Simulation summary

Calculations on V3Mo5 (P4/mmm, No. 123) with PET-MAD-S 1.6 (machine-learned potential) yield a stiffness matrix element C44 of 64.14 GPa and a Poisson's ratio (Voigt–Reuss–Hill average) of 0.307.
With PET-OMAD-S+D3(BJ) (machine-learned potential), we obtain for VSe2H (R3m) a stiffness matrix element C44 of 34.11 GPa and a Poisson's ratio (Voigt–Reuss–Hill average) of 0.244.
Calculations on SrPdTe (I4_1md, No. 109) with PBEsol yield a stiffness matrix element C44 of 18.01 GPa, a Poisson's ratio (Voigt–Reuss–Hill average) of 0.339, a longitudinal sound speed in the polycrystalline material of 3.723 km s⁻¹, a polycrystalline transverse sound velocity of 1.836 km s⁻¹ and a Debye temperature from elastic constants of 206.4 K.
Calculations on HfPd4Zn5 (P4/mmm) with PET-MAD-S 1.6 (machine-learned potential) yield a stiffness matrix element C44 of 80.67 GPa and a Poisson's ratio (Voigt–Reuss–Hill average) of 0.384.
Calculations on LuY2Fe6Co3 (R-3m, No. 166) with SevenNet-0 (machine-learned potential) yield a stiffness matrix element C44 of 36.19 GPa, an ω_max(Γ) of the simulation cell of 282.2 cm-1, a LuY2Fe9–LuY2Co9 mixing energy (R-3m endmembers as reference) of -1.411 meV/atom, a Poisson's ratio (Voigt–Reuss–Hill average) of 0.339, a longitudinal sound speed in the polycrystalline material of 4.220 km s⁻¹ and a polycrystalline transverse sound velocity of 2.081 km s⁻¹.
With SevenNet-l3i5 (machine-learned potential), we obtain for YFePdSi2 (I-4m2, No. 119) a stiffness matrix element C44 of 59.80 GPa, a Poisson's ratio (Voigt–Reuss–Hill average) of 0.321, a longitudinal sound speed in the polycrystalline material of 5.562 km s⁻¹, a polycrystalline transverse sound velocity of 2.856 km s⁻¹ and a Debye temperature from elastic constants of 377.7 K.
With PBEsol, we obtain for KNa2Au3As2 (R-3m, No. 166) a stiffness matrix element C44 of 17.77 GPa, a Poisson's ratio (Voigt–Reuss–Hill average) of 0.306, a longitudinal sound speed in the polycrystalline material of 2.750 km s⁻¹, a polycrystalline transverse sound velocity of 1.453 km s⁻¹ and a Debye temperature from elastic constants of 169.1 K.
Calculations on NiBiO4 (I4_1md, No. 109) with CHGNet 0.3.0 (machine-learned potential) yield a stiffness matrix element C44 of 28.10 GPa, a Poisson's ratio (Voigt–Reuss–Hill average) of 0.363, a longitudinal sound speed in the polycrystalline material of 4.150 km s⁻¹, a polycrystalline transverse sound velocity of 1.926 km s⁻¹ and a Debye temperature from elastic constants of 279.2 K.